With r2SCAN, we obtain for a neutral magnesium vacancy defect (next to 10 Mg and 2 Zn) in rhombohedral Mg₅Zn (R32, #155) (48-atom simulation cell) an average nearest-neighbor outward relaxation at the defect site of -0.042 Å and a largest atomic shift in the host crystal of 0.133 Å. Calculations on a neutral rubidium vacancy defect in Laves phase RbBi₂ (24-atom simulation cell) with PBEsol yield an average nearest-neighbor outward relaxation at the defect site of -0.023 Å and a largest atomic shift in the host crystal of 0.154 Å. Calculations on a neutral yttrium vacancy defect (next to 2 Sn and 4 Te) in tetragonal Y₅SnTe₄ (I4/m, #87) (30-atom simulation cell) with r2SCAN yield an average nearest-neighbor outward relaxation at the defect site of -0.028 Å and a largest atomic shift in the host crystal of 0.043 Å. Calculations on a neutral Ta-on-Nb antisite (site 2 of 5) in TaNb7P8 (Amm2) (32-atom cell) with r2SCAN yield an average nearest-neighbor outward relaxation at the defect site of -0.003 Å and a largest atomic shift in the host crystal of 0.007 Å. Calculations on a neutral Ga vacancy in Sc3Ga (Pm-3m) (32-atom cell) with r2SCAN yield an average nearest-neighbor outward relaxation at the defect site of 0.064 Å and a largest atomic shift in the host crystal of 0.064 Å. Calculations on a neutral germanium vacancy defect (site 4 of 8) in monoclinic Ge₈S₃Se₄Te (Pm, #6) (32-atom simulation cell) with r²SCAN+rVV10 yield an average nearest-neighbor outward relaxation at the defect site of 0.130 Å and a largest atomic shift in the host crystal of 0.586 Å. With r2SCAN, we obtain for a neutral gallium vacancy defect (4-fold site) in tetragonal Ca₂Ir₄Ga₃Al (P4̄m2, #115) (30-atom simulation cell) an average nearest-neighbor outward relaxation at the defect site of -0.668 Å and a largest atomic shift in the host crystal of 0.669 Å. With r2SCAN, we obtain for a neutral selenium-on-iodine antisite defect in rhombohedral Mo₃Se₃I (R3̄, #148) (28-atom simulation cell) an average nearest-neighbor outward relaxation at the defect site of -0.040 Å and a largest atomic shift in the host crystal of 0.040 Å. With r2SCAN, we obtain for a neutral carbon vacancy defect (site 2 of 2) in rhombohedral Nb₅C₄N (R3̄m, #166) (40-atom simulation cell) an average nearest-neighbor outward relaxation at the defect site of 0.050 Å and a largest atomic shift in the host crystal of 0.053 Å. Calculations on a neutral zirconium vacancy defect in hexagonal Mg₃Zr (P6₃/mmc, #194) (24-atom simulation cell) with r2SCAN yield an average nearest-neighbor outward relaxation at the defect site of -0.017 Å and a largest atomic shift in the host crystal of 0.107 Å. Calculations on a neutral germanium vacancy defect (3-fold site) in trigonal Pt₃Pd₃Ge₂Si (P3, #143) (27-atom simulation cell) with PBEsol yield an average nearest-neighbor outward relaxation at the defect site of -0.138 Å and a largest atomic shift in the host crystal of 0.154 Å. Calculations on a neutral ruthenium vacancy defect in cubic La₂RuPd (Fm3̄m, #225) (32-atom simulation cell) with r2SCAN yield an average nearest-neighbor outward relaxation at the defect site of 0.054 Å and a largest atomic shift in the host crystal of 0.054 Å. With r2SCAN, we obtain for a neutral Cu-on-Zn antisite (next to 7 Cu and 1 Ni) in NiCu2Zn3 (P-3m1) (36-atom cell) an average nearest-neighbor outward relaxation at the defect site of -0.014 Å and a largest atomic shift in the host crystal of 0.024 Å. With r2SCAN, we obtain for a neutral carbon-on-nitrogen antisite defect (site 3 of 3) in monoclinic Zr₈C₃N₄ (C2/m, #12) (30-atom simulation cell) an average nearest-neighbor outward relaxation at the defect site of -0.009 Å and a largest atomic shift in the host crystal of 0.018 Å. Calculations on a neutral nitrogen vacancy defect (next to 3 Sc and 3 Y) in trigonal Y₃Sc₂InN₆ (P3̄m1, #164) (48-atom simulation cell) with r2SCAN yield an average nearest-neighbor outward relaxation at the defect site of 0.081 Å and a largest atomic shift in the host crystal of 0.100 Å. With r2SCAN, we obtain for a neutral lanthanum-on-aluminum antisite defect (4-fold site) in tetragonal LaGaAl₃ (I4mm, #107) (45-atom simulation cell) an average nearest-neighbor outward relaxation at the defect site of 0.204 Å and a largest atomic shift in the host crystal of 0.270 Å. Calculations on a neutral Al vacancy (12-fold site) in YRhAl5 (P4/mmm) (56-atom cell) with r2SCAN yield an average nearest-neighbor outward relaxation at the defect site of 0.006 Å and a largest atomic shift in the host crystal of 0.039 Å. With r2SCAN, we obtain for a neutral Rb vacancy (17-fold site) in Rb5Hg19 (I4/m) (24-atom cell) an average nearest-neighbor outward relaxation at the defect site of -0.139 Å and a largest atomic shift in the host crystal of 1.220 Å. With r2SCAN, we obtain for a neutral Sc-on-Pt antisite (14-fold site) in Mg2Sc2Pt3 (R-3m) (49-atom cell) an average nearest-neighbor outward relaxation at the defect site of 0.023 Å and a largest atomic shift in the host crystal of 0.148 Å. Calculations on a neutral molybdenum vacancy defect (site 1 of 2) in rhombohedral ZrMoN₂ (R3̄, #148) (48-atom simulation cell) with PBEsol yield an average nearest-neighbor outward relaxation at the defect site of 0.086 Å and a largest atomic shift in the host crystal of 0.151 Å. With r2SCAN, we obtain for a neutral sodium vacancy defect in α-sodium aluminum hydride (60-atom simulation cell) an average nearest-neighbor outward relaxation at the defect site of 0.081 Å and a largest atomic shift in the host crystal of 0.157 Å. With r2SCAN, we obtain for a neutral palladium vacancy defect (next to 2 Ag and 6 Sn) in monoclinic Pd₂AuAgSn₄ (P2/m, #10) (32-atom simulation cell) an average nearest-neighbor outward relaxation at the defect site of -0.085 Å and a largest atomic shift in the host crystal of 0.109 Å. Calculations on a neutral aluminum vacancy defect (site 1 of 3) in monoclinic In₂Ga₃Al₃P₈ (Pm, #6) (32-atom simulation cell) with r2SCAN yield an average nearest-neighbor outward relaxation at the defect site of -0.093 Å and a largest atomic shift in the host crystal of 0.188 Å. With r2SCAN, we obtain for a neutral phosphorus vacancy defect (site 4 of 8) in rhombohedral In₆GaAlP₈ (R3m, #160) (48-atom simulation cell) an average nearest-neighbor outward relaxation at the defect site of -0.058 Å and a largest atomic shift in the host crystal of 0.777 Å.